Simulation summary

La2Pd4AgSb3 (P-4m2)
functional: r2SCAN meta-GGA
formation enthalpy: -0.9 eV per atom

K2Al2Si3S10 (Fdd2)
functional: r²SCAN+rVV10
formation enthalpy: -1.1 eV per atom

Zr₆MoAg (I4/mmm, tetragonal)
functional: r2SCAN meta-GGA
formation enthalpy: 0.0 eV per atom

Th(BH₄)₃ (Fm-3c, cubic)
functional: r2SCAN meta-GGA
formation enthalpy: -0.2 eV per atom

VWRuPt (Pmmm)
functional: r2SCAN meta-GGA
formation enthalpy: -0.3 eV per atom

Sr₂Cu₆Al₃ (R-3c, rhombohedral)
functional: r2SCAN meta-GGA
formation enthalpy: -0.2 eV per atom

Eu(BF₄)Cl (Pmn2₁, orthorhombic)
functional: r2SCAN meta-GGA
formation enthalpy: -3.3 eV per atom

V7O13 (P1)
functional: r²SCAN+U
formation enthalpy: -2.5 eV per atom
lab value: V7O13 (P-1): formation enthalpy = -4811.5 kJ/mol, or -2.4934 eV/atom (298 K)

FrEuBr₃ (Cmcm, orthorhombic)
functional: r²SCAN+rVV10
formation enthalpy: -2.2 eV per atom

CaCuAlGe₂ (I-4m2, tetragonal)
functional: r2SCAN meta-GGA
formation enthalpy: -0.4 eV per atom

Sc₃NbCo₄ (I4/mmm, tetragonal)
functional: r2SCAN meta-GGA
formation enthalpy: -0.3 eV per atom

ZnSb₂O₃Br₂ (P-1, triclinic)
functional: r²SCAN+rVV10
formation enthalpy: -1.3 eV per atom

KCrSn₂Cl₈ (P-1, triclinic)
functional: r²SCAN+U+rVV10
formation enthalpy: -1.4 eV per atom

La2Rh5Ga4 (Fmmm)
functional: r2SCAN meta-GGA
formation enthalpy: -0.8 eV per atom

Tl₄AtBr₃ (Cmmm, orthorhombic)
functional: r²SCAN+rVV10
formation enthalpy: -0.8 eV per atom

Cs2RbMg2Br7 (I4/mmm)
functional: r²SCAN+rVV10
formation enthalpy: -1.9 eV per atom